Simulation summary

r2SCAN+rVV10 predicts that a single Zr atom adsorbed at the B step edge (triangular microfacet) of Cu(111) (remark: the adatom is metastable, as it's lower once it enters or rearranges the surface) has a d_NN(Cu) at the step foot of 2.57 Å, a Bader charge at the step's foot of 1.31 e and a magnitude of the Hirshfeld spin moment at the step's foot of 0.47 μ_B.